Calculated properties

| crystal | system | functional | remark | result |
|---|---|---|---|---|
| α-cristobalite SiO2(101) with 4.9 single silanols per nm² | reaction O-H* + BCl3 + NH3 → O-BCl2* + NH3·HCl (first ligand exchange), 1.63 nm² cell | HSE06-D3(BJ)//r2SCAN+rVV10 with a CCSD(T) cluster correction | not checked against measurements | co-adsorption energy of both molecules before reaction (negative if bound) -1.39 eV; reaction energy (from the separated reactants to the adsorbed products, before desorption) -2.20 eV |
| β-Si3N4(0001) passivated by 6.0 NH2 and 6.0 NH per nm² | etch step (*N)2(*NH)SiF + HF(g) + HF(g) → (*N)(*NH)SiF2 + *NH + HF(g) (HF breaking the Si-N back bond (to *N), with a second HF as the proton's relay), 1.50 nm² cell | rev-vdW-DF2//r2SCAN+rVV10 | not checked against measurements; a proton is already shared or passed in the adsorbed state | co-adsorption energy of both molecules before reaction (negative if bound) -1.62 eV |